## SrCaAuAs [F4̄3m]
DFT (PBEsol) results
bulk modulus: 52 GPa

## Al₂GaB₆ [R3̄m]
HSE06 hybrid DFT results
bulk modulus: 182 GPa